Calculated properties

Formula & Case & Functional & Remark & Energy relative to Ab Bc stacking [meV per unit cell] & Distance from the top atomic plane of the lower layer to the bottom atomic plane of the upper layer [Å] \\
\hline
parallel bilayer of BN midway between Ab Bc and Ab Ca stacking & bottom-up stacking notation, uppercase anions & rev-vdW-DF2 & not checked against measurements; sensitive to the choice of valence shells & 4.18 & 3.322 \\